Calculated properties

In₃S₄Sb (C2/m, no. 12) | r²SCAN+rVV10 | total magnetic moment per atom 0.0 Bohr magnetons per atom
NiScSe (P-1, no. 2) | r²SCAN+rVV10 | theoretical density 5.58 g/cm3 | energy relative to competing phases 69 meV atom⁻¹ | E_coh 5.16 eV/atom | total DOS at the Fermi energy 0.54 per eV per atom
SrNi2C2 (I4/mmm) | DFT-r2SCAN | total magnetic moment per atom 0.0 Bohr magnetons per atom
Al₂Si₂Sn (I4₁/amd, no. 141) | DFT-r2SCAN | enthalpy of formation 0.2 eV/atom
AlBe₃Mn₁₂Nb₈ (P2/m, no. 10), (10-1) slab | DFT-r2SCAN | E_surf 2.4 J/m^2
GeS₂ (C2/c, no. 15) | r²SCAN+rVV10 | total magnetic moment per atom 0.0 Bohr magnetons per atom
Hf2N2S (P-3m1) | DFT-HSE06 | enthalpy of formation -1.9 eV/atom
BCoMn (Pnma, no. 62), double counting: fixed, bands: r2scan, kelvin: 600 | r²SCAN+DMFT at 600 K with a fixed double counting, paramagnetic | DMFT spectral gap in the paramagnetic state 0.0 eV | instantaneous local moment (DFT+DMFT) 2.68 μ_B